First-principles data

an O dangling bond (backed by one Si) with Cl in place of the O near the interface of SiO2 on Si(001) (4.0 Å into the amorphous SiO2 from interface 1) was studied in DFT-HSE06 (remark: one site in one model; shallow levels aren't counted), where its stable charge state throughout the Si band gap equals 0.00 e.
Within HISS, a Si dangling bond (backed by three Si, a centre of the Pb family) near the interface of Si4O5N2/Si(001) (0.9 Å into the Si from interface 1) (remark: one site in one model; shallow levels aren't counted) is found to have a stable charge state throughout the Si band gap of 0.00 e.